Simulation summary

Cd2Na2AsP (P-4m2, tetragonal) by LC-ωPBE (remark: doubtful: it includes the strain energy of another functional's geometry) => mixing energy relative to NaCdAs and NaCdP in the F-43m structure 3.172 meV atom⁻¹
W4TaN5 (P-6m2, hexagonal), O-on-N substitution (ON) (site 1 of 3), 1 in every 20 substituted by GGA-PBEsol => N(E) within ~0.4 eV of EF 0.437 states/eV per atom
Sc6Sb2As3Te (C2/m, monoclinic), neutral interstitial Sc (Sc_i), calculated in a cell of 36 atoms by vdW-DF2 => N(E) within ~0.4 eV of EF 0.465 states/eV per atom
Al4W (Cm, monoclinic), Zr-on-W substitution (ZrW) (11-fold site), 1 in every 9 substituted by r²SCAN => N(E) within ~0.4 eV of EF 0.285 states/eV per atom
Zn7AuPt2 (P3m1, trigonal), Ni-on-Pt substitution (NiPt) (8-fold site), 1 in every 6 substituted by r2SCAN+rVV10 => N(E) within ~0.4 eV of EF 0.304 states/eV per atom
Mn2GdSi2 (I4/mmm, tetragonal), (100) surface, 3.9 Å thick film by GGA-PBEsol => surface energy 2.23 J/m2
NaFr2AsBr6 (Fm-3m, cubic), (110) surface, 11.7 Å thick film by r²SCAN => ionization energy 6.22 eV
ZnCu3Au4 (C2/m, monoclinic), Ni-on-Cu substitution (NiCu) (next to 8 Au and 4 Zn), 1 in every 12 substituted by GGA-PBEsol => ΔE_sub 0.18 eV
CaMg3Cu3 (P63/m), (0001) surface, 6.3 Å film by HSE => theoretical band gap 0.00 eV
Pt9YMg2 (P4/mmm, tetragonal), In-on-Mg substitution (InMg), 1 in every 4 substituted by r²SCAN => ΔE_sub 0.71 eV
TmNaS2O8 (P2_1/m, monoclinic), (010) surface, 6.9 Å thick film by HSE => theoretical band gap 4.72 eV
Sn2Ga2Y3 (C2/m, monoclinic) by r²SCAN => N(E) within ~0.4 eV of EF 0.548 states/eV per atom, Voigt–Reuss–Hill shear modulus 39.86 GPa, Hill Young's modulus EH 100.6 GPa, ν (Hill average) 0.262, speed of sound (longitudinal, polycrystalline) 4.480 km s⁻¹, transverse sound velocity vt of the polycrystalline aggregate 2.543 km s⁻¹
Hf2Si (I4/mcm, tetragonal) by DFT-LDA => N(E) within ~0.4 eV of EF 0.473 states/eV per atom
SnCu2S3 (Fdd2, orthorhombic), (010) surface, 11.4 Å thick film by HSE => theoretical band gap 0.97 eV
Ga2SeS (Pmn21), Bi substituting for Se (site 1 of 2), 1 in 8 by SG4 (remark: doubtful: it includes the strain energy of another functional's geometry) => ΔE_sub 2.15 eV
Ta2NiAl3 (P63/mmc) by PET-OMat-S (machine-learned potential) => second-order elastic constant C44 115.9 GPa, ν (Hill average) 0.217, speed of sound (longitudinal, polycrystalline) 5.879 km s⁻¹, transverse sound velocity vt of the polycrystalline aggregate 3.533 km s⁻¹, Debye temperature derived from elastic moduli 474.1 K
ilmenite-type TiMgO3, Zn-on-Ti substitution (ZnTi), 1 in every 8 substituted by r²SCAN => cell spin magnetic moment 1.999 Bohr magnetons, highest spin moment of any atom 0.320 Bohr magnetons
NpOSe (P4/nmm, tetragonal) by HSEsol => highest spin moment of any atom 2.751 Bohr magnetons
Pb7Se6Te (P-1), neutral Se vacancy (site 2 of 3), 28-atom cell by r²SCAN => mean radial displacement of the defect's first coordination shell (positive outward) -0.098 Å, largest displacement magnitude among host-lattice atoms 0.369 Å
Ta4Nb4Mo (I4/mmm), (100) surface, 9.8 Å film by HSE12 => N(E) within ~0.2 eV of EF 0.679 states/eV per atom
Al2GaN3 (C2/m, monoclinic), (100) surface, 18.5 Å thick film by r2SCAN+D3(BJ) => electron affinity (EA) 2.31 eV
AlFe3Y2 (P6_3/mmc, hexagonal), (10-10) surface, 4.5 Å thick film by GGA-PBEsol => surface energy 1.36 J/m2
Ga5P2As2Sb (C2, monoclinic), (100) surface, 17.9 Å thick film by DFT-LDA => ionization energy 4.99 eV
Cd3Mg2S4Se (R3m, rhombohedral) by PET-OMat-S (machine-learned potential) => Voigt–Reuss–Hill shear modulus 17.64 GPa, Hill Young's modulus EH 47.50 GPa, second-order elastic constant C11 80.18 GPa, second-order elastic constant C12 39.65 GPa, second-order elastic constant C13 34.38 GPa, second-order elastic constant C33 85.90 GPa
BiCuSF2 (Cmcm, orthorhombic), (100) surface, 3.8 Å thick film by HSEsol => electron affinity (EA) 2.94 eV
LaAu4 (I4/mmm) by optB88-vdW (remark: doubtful: it includes the strain energy of another functional's geometry) => formation energy -0.62 eV per atom
Ag2AuMg3 (P-3m1, trigonal), neutral Ag-on-Au antisite (AgAu), calculated in a cell of 36 atoms by HISS (remark: doubtful) => N(E) within ~0.4 eV of EF 0.225 states/eV per atom
CdMgSe2 (Pmc2_1, orthorhombic) by r²SCAN => theoretical largest eigenvalue gap in the neighborhood of the Fermi level 2.132 eV, theoretical gap between the highest occupied and lowest unoccupied levels 2.132 eV
Ni5V3 (Pbam, orthorhombic) by WC => N(E) within ~0.4 eV of EF 1.050 states/eV per atom
β-GaSe (P63/mmc), Fe substituting for Ga, 1 in 16 by HSE06+D3(BJ) (remark: doubtful) => theoretical largest eigenvalue gap in the neighborhood of the Fermi level 0.634 eV; vs measured: undoped GaSe (hexagonal, P63/mmc): band gap = 2.09 eV
InGeI3 (Cmcm, orthorhombic), Pb-on-In substitution (PbIn), 1 in every 6 substituted by DFT-LDA (remark: doubtful) => cell spin magnetic moment 0.004 Bohr magnetons, highest spin moment of any atom 0.001 Bohr magnetons
AgPt5 (P4/mmm, tetragonal), (110) surface, 5.9 Å thick film by r²SCAN => nearest-neighbor distance averaged over all atoms 2.728 Å, slab thickness between the outermost nuclei 4.157 Å, minimum nearest-neighbour distance 2.673 Å